DFT results

C on O's site near the interface of amorphous Al2O3 on bixbyite In2O3(001), 2.5 Å into the bixbyite In2O3 from interface 1 / r²SCAN (remark: one site in one model; a metastable level in HSE06; the defect moves or rebonds away from this site; includes a wider rearrangement of the stack; an unsure charge correction; the same calculation in HSE06 missed its lab check) / ε(+6/+4) relative to the valence band maximum of bixbyite In2O3 1.36 eV